Calculated properties

[r²SCAN] Hf3P2 (Pnma, #62), Hf-site Nb (site 1 of 3), 1/24 substitution (remark: doubtful: it includes the strain energy of another functional's geometry): energy of substitution = 0.66 eV
[GGA-PBEsol] ordered HfS0.5Se1.5 (P3m1, #156), S-site I, 1/4 substitution (remark: doubtful: it includes the strain energy of another functional's geometry): energy of substitution = 0.80 eV
[MACE-MPA-0 (machine-learned potential)] NbMoAs2 (P-3m1), Ge substituting for As (site 2 of 2), 1 in 16: energy of substitution = 0.34 eV
[LDA] Mg2Hg (Pnma, #62), Hg-site Pb, 1/8 substitution (remark: doubtful: it includes the strain energy of another functional's geometry): energy of substitution = 1.11 eV
[LDA] HfNbS4 (P2/m, #10), Nb-site vanadium, 1/4 substitution (remark: doubtful): energy of substitution = 0.67 eV
[GGA-PBEsol] ordered InGa0.5Al0.5O3 (P-6m2, #187), Al-site Cd, 1/4 substitution: energy of substitution = 6.71 eV
[GGA-PBEsol] TaMoN2 (P3, #143), Mo-site In (site 2 of 3), 1/9 substitution: energy of substitution = 2.36 eV
[r²SCAN] Ti3WAl8 (Amm2), Zr substituting for Ti (site 2 of 3), 1 in 9: energy of substitution = -0.07 eV
[LDA] fluorite-type CoSi2, Si-site Al, 1/16 substitution (remark: doubtful: it includes the strain energy of another functional's geometry): energy of substitution = 0.18 eV
[GGA-PBEsol] InGa2PAs2 (Cm), Si substituting for P, 1 in 5 (remark: doubtful): energy of substitution = 1.51 eV
[GGA-PBEsol] AuCu3Sn4 (P-3m1, #164), Cu-site Fe (next to 1 Au, 1 Cu and 6 Sn), 1/12 substitution: energy of substitution = 0.51 eV
[LDA] Ta2SSe3 (P3m1), As substituting for Se (site 3 of 3), 1 in 12 (remark: doubtful: it includes the strain energy of another functional's geometry): energy of substitution = 1.68 eV
[AM05] ordered GeS0.5Te0.5 (Cm, #8), Ge-site Al (site 1 of 2), 1/18 substitution (remark: doubtful: it includes the strain energy of another functional's geometry): energy of substitution = -0.43 eV
[GGA-PBEsol] ZrGa3 (I4/mmm, #139), Zr-site Ta, 1/9 substitution: energy of substitution = 1.18 eV
[rVV10] AlBP2 (C2/m, #12), P-site C (next to 1 Al, 2 B and 1 P), 1/24 substitution: energy of substitution = 1.98 eV
[GGA-PBEsol] Cu2ScGaO4 (P-3m1, #164), Ga-site Zn, 1/4 substitution (remark: doubtful: it includes the strain energy of another functional's geometry): energy of substitution = 1.66 eV
[GGA-PBE] Mn4Al11 (P-1), Cr substituting for Mn (site 1 of 2), 1 in 8: energy of substitution = 0.54 eV
[MACE-MPA-0 (machine-learned potential)] Sc4InN5 (C2/m), O substituting for N (next to 6 Sc), 1 in 15: energy of substitution = -3.06 eV
[revPBE+D3(BJ)] Se (P3121), Bi substituting for Se, 1 in 27 (remark: doubtful: it includes the strain energy of another functional's geometry): energy of substitution = -0.02 eV
[PET-OMAD-S (machine-learned potential)] ordered In0.8Ga0.2As (Cm, #8), As-site N (site 1 of 5), 1/15 substitution: energy of substitution = 1.02 eV
[AM05] Pb2SnSe2Te (C2/m, #12), Sn-site Ga, 1/5 substitution (remark: doubtful: it includes the strain energy of another functional's geometry): energy of substitution = 0.52 eV
[SevenNet-0 (machine-learned potential)] YTh3P8 (Pm, #6), P-site As (site 7 of 8), 1/16 substitution: energy of substitution = 0.17 eV
[r2SCAN+SOC] TiVRuC (P-3m1), Se substituting for C (next to 6 Ti), 1 in 8 (remark: doubtful: it includes the strain energy of another functional's geometry): energy of substitution = 3.19 eV
[PBEsol+D3(BJ)] TlGaSeTe (R3m, #160), Te-site Bi, 1/7 substitution (remark: doubtful: it includes the strain energy of another functional's geometry): energy of substitution = 0.86 eV
[GGA-PBE] LaCuOSe (P4/nmm), S substituting for Se, 1 in 8: energy of substitution = -0.12 eV
[r²SCAN] Cd2HgSTe2 (P3m1, #156), Te-site Bi (next to 1 Cd and 3 Hg), 1/8 substitution: energy of substitution = 1.28 eV
[MACE-MPA-0 (machine-learned potential)] TiCuAl4 (I4/mmm, #139), Cu-site Ni, 1/4 substitution: energy of substitution = -0.56 eV
[r²SCAN] A15 Nb3Ge, Nb-site Mo, 1/24 substitution: energy of substitution = 0.01 eV
[PBEsol+D3(BJ)] orthorhombic LiGaSe2, Se-site I (site 1 of 2), 1/16 substitution (remark: doubtful: it includes the strain energy of another functional's geometry): energy of substitution = 1.07 eV
[GGA-PBEsol] TiAl3 (C2/m, #12), Ti-site Hf, 1/6 substitution: energy of substitution = 0.20 eV
[PET-OMat-S (machine-learned potential)] ScIn3O6 (R3, #146), In-site Zn (site 3 of 3), 1/12 substitution: energy of substitution = 1.58 eV
[r²SCAN] VNbS4 (P-6m2, #187), Nb-site W, 1/4 substitution (remark: doubtful: it includes the strain energy of another functional's geometry): energy of substitution = 0.75 eV